ωB97X-D3(BJ) predicts that gaseous Mn(allyl)2⁻ (quintet, anion of: bis(allyl)manganese) (remark: a ground state's spin is unsure) has a zero-point vibrational energy (ZPVE) of 3.675 eV. LAK on r2SCAN geometries gives a Zn atom (neighbours O at 2.04, 2.07, 2.23, 2.29 and 2.39 Å; H at 1.71 Å; nearest metal Zn at 2.74 Å; 1.71 Å from the defect) at an O vacancy holding two H (charge 0; as two H on metals; the missing O was bonded to 2 In and 2 Zn; nearest metals Zn at 1.9 Å, In at 2.1 Å, In at 2.2 Å, Zn at 3.0 Å and Zn at 3.3 Å) in a-In-Zn-O (cation ratio In:Zn = 1:2) (remark: such values missed their lab check; a learned potential made the glass) a ⁶⁷Zn NMR quadrupolar coupling parameter C_Q of -16.7 MHz and a quadrupolar asymmetry parameter η_Q of 0.81. r²SCAN gives interstitial H paired with F substituting for Cu in Cu (Fm-3m, No. 225) (108-site cell, 2.09 Å separation, no common host neighbours, H with 3 Cu neighbours) a change in relaxation volume upon pair formation of 1.6 Å3, a largest shift in position of any host atom of 0.12 angstrom, a Bader charge on F of -0.75 e, a closest F-Cu contact of 2.11 angstrom, an off-center displacement of F of 0.70 angstrom and a Bader charge on H of -0.19 e. transition-state theory on HSE06-D3(BJ) on r2SCAN+rVV10 geometries predicts that a single CH4 molecule interacting with a perfect freestanding hexagonal SiO2 bilayer (remark: not checked against measurements; rough, by a factor of ten or more; no tunnelling) has a decadic logarithm of the sheet penetration rate (s⁻¹ per opening, from free gas at 1 bar, 25 °C) of -29.4 and a decadic logarithm of the sheet penetration rate (s⁻¹ per opening, from free gas at 1 bar, 400 °C) of -10.1. r²SCAN predicts that Sn substituting for As at the (110) antiphase boundary in AlAs (F-43m, No. 216) (after a lateral shift from the ideal structure, charge state -1) has a distance between tin and its closest atom, for Sn on the site nearest the fault plane of 2.59 angstrom and a nearest-neighbor distance of Sn far from the fault of 2.554 angstrom. PBEsol gives Ce-substituted HfO2 with the tetragonal P42/nmc structure and an Ce cation fraction of 25% (fully relaxed, single Hf24Ce8O64 SQS) (remark: the tetragonal cell is distorted, and is tetragonal only on average) a smallest pseudocubic lattice constant of 5.143 angstrom, an intermediate edge length of the pseudocubic cell of 5.151 angstrom and a longest pseudocubic axis of 5.251 angstrom. PBEsol predicts that the band of the bend of OH bonded to two Hf (the highest in wavenumber of 5 such; one mode per cell) at the reacting site after the step O-H* + HfCl4 → O-HfCl3* + HCl on hydroxylated monoclinic HfO2(-111), with 2.3 terminal OH and 2.3 bridging OH per nm² (1.3 nm² cell) (remark: not checked against measurements; the product may have lower forms) has an IR intensity per cell with the field normal to the surface of 0.4 km/mol. ωB97M-V//ωB97X-D3(BJ) predicts that the gas-phase ion-pair formation e⁻ + SiHMe2Cl → SiMe2Cl⁺ + H⁻ + e⁻ (remark: not checked against measurements) has a minimum energy thermochemically required for the reaction at 0 K of 9.81 eV. HSE06 gives As on O's site in B-Ta2O5 (C2/c) (on the 8f site with 2 Ta neighbours at a mean 1.92 Å) (remark: an unsure finite-size correction; the host's gap is unsure; not checked against measurements) a transition level (3+/5+) above E_v of 2.97 eV and a transition level (3+/5+) below E_c of 1.79 eV. transition-state theory on rev-vdW-DF2//r2SCAN+rVV10 gives the reaction [C4H10O3P]H* + Hf(MeCp)2Me(OMe) → [C4H10O3P]Hf(MeCp)2(OMe)* + CH4 (Hf(MeCp)2Me(OMe) = methoxo(methyl)bis(methylcyclopentadienyl)hafnium) at a full inhibitor layer of butylphosphonic acid (bound by BuPO3H2 → PC4H10O3* + ½ H2; 5.7 per nm²), less one molecule per cell, on bare Ru(0001) slab (A = 1.57 nm², P = 10 Pa) (remark: not checked against measurements; from a constrained structure, not a true saddle; the final products' energy is unknown; the reference layer relaxed to a lower form; with estimated vibrations) a log10(net TOF / s⁻¹) at 150 °C, without competing reactions of -42.6, a log10(net TOF / s⁻¹) at 250 °C, without competing reactions of -35.4 and a log10(net TOF / s⁻¹) at 350 °C, without competing reactions of -30.4. HSE06 on r2SCAN geometries predicts that a Ga atom (bonded to 4 O and 1 H; to 4 O without the defect; 1.91 Å from the defect) at interstitial H (charge -1; as H on metal; nearest metals In at 1.8 Å, Ga at 1.9 Å, Zn at 3.3 Å, In at 3.4 Å and In at 3.4 Å) in amorphous InGaZnO_x (In/Ga/Zn molar ratio 2/2/1) (remark: such values missed their lab check; a learned potential made the glass; usually not the lowest form at this charge; includes a lasting rearrangement of the glass) has a ⁷¹Ga quadrupolar coupling constant C_Q of 21.0 MHz. PBEsol on r2SCAN+rVV10 geometries predicts that a metal-ferroelectric-metal stack of (001)-oriented P4mm PbTiO3 and Pt(001) electrodes at zero bias (thickness 17 cation planes, terminated by TiO2, in-plane biaxial strain -2%, face-centered cubic platinum strained to match the ferroelectric, abrupt junctions, single-domain state) (remark: not checked against measurements) has an internal electric field along the film normal (positive along the polarization) of 0.7 MV/cm. RPBE at r2SCAN's lattice predicts that a H–Cl defect pair (H_i–Cl_C) in 4H-SiC (4H polytype, charge -1, C1 but nearly Cs symmetry, local vibrational mode: the 2nd highest of 3) has a harmonic vibrational frequency of 1400 1/cm. CCSD(T)//ωB97X-D3(BJ) gives dissociative attachment of a free electron to an isolated BaF molecule producing Ba and F⁻ (remark: not checked against measurements) a minimum energy thermochemically required for the reaction at 0 K of 2.53 eV. r2SCAN+rVV10 predicts that MoCl5 adsorbed on a full inhibitor layer of hexanethiol (bound by HexSH → C6H13S* + ½ H2; 6.1 per nm²) on bare W(110) slab (supercell area of 1.48 nm²) (remark: the adsorbed precursor is ionized, so this holds only at about one per cell) has a shortest distance from the molecule's Cl to an inhibitor's H of 2.78 angstrom, a z(Mo, precursor) − z(top heavy atom, undisturbed layer) of 3.5 angstrom and a sum of the Bader net atomic charges over the adsorbed molecule of -0.56 e. harmonic transition-state theory on rev-vdW-DF2 gives the reaction Ti(NH2)I4* → Ti(HI)(NH)I3* on N/Ti-terminated TiN(100) (remark: this method missed its lab check on barriers; further bonds break past the saddle) a log10 k_f(200 °C) in s⁻¹ of 2.0, a log10 k_f(300 °C) in s⁻¹ of 3.9, a log10 k_f(400 °C) in s⁻¹ of 5.3 and a decadic logarithm of the backward rate coefficient in s⁻¹ at 300 °C of 10.6.